Compound, Symmetry, Functional, Remark, top zone-centre optical mode [1/cm]
MgZrCd, P4/nmm, PET-MAD-S 1.6 (machine-learned potential), doubtful: it relaxed to a cell whose proportions differ from the given one's by over 8%; without LO-TO splitting, 230
Zn₃MgS₃Te, No. 156, DFT (PBEsol), without LO-TO splitting, 381
Pb2MgSnSe2S2, Pm, PET-MAD-S 1.6 (machine-learned potential), without LO-TO splitting, 260
Hf2CrSi2, C2/m, PET-OMat-S (machine-learned potential), without LO-TO splitting, 443
InNb₂Ti, No. 131, HSE06 hybrid DFT, without LO-TO splitting, 294
Ag5Ge, R32, r2SCAN meta-GGA, without LO-TO splitting, 164
Ni3CoPt4, C2/m, EAM (force field), without LO-TO splitting, 245
NbY₆Se₁₂, No. 148, MACE-MPA-0 (machine-learned potential), without LO-TO splitting, 196